DFT results

Within hybrid DFT (HSE06), Al on Si's site next to B on Si's site in 4H-SiC (space group P63mc) (4H polytype, charge -1, spin 1/2, on the hexagonal site of Si and the quasi-cubic site of Si, about Cs symmetry, nucleus: Si with 4 C at 1.86 to 1.89 Å, 1.86 Å from the atom with the most spin) (remark: the isotropic part lacks core polarization) is found to have a ²⁹Si isotropic hyperfine coupling constant of 26.8 MHz and a b(²⁹Si) (A∥ = a + 2b) of 0.68 MHz. A substitutional platinum atom paired with a substitutional tin atom in diamond cubic Si (charge -1, spin 1/2, about C1 symmetry, nucleus: Si with 1 Pt at 2.31 Å and 3 Si at 2.32 to 2.38 Å, 2.31 Å from the atom with the most spin) was studied in DD-PBE0 on HSE06 geometries (remark: sensitive to the k-mesh; rough, as it's sensitive to the k-mesh; the isotropic part lacks core polarization), where its ²⁹Si isotropic hyperfine coupling constant equals -63.7 MHz and its b(²⁹Si) (A∥ = a + 2b) equals -13.6 MHz.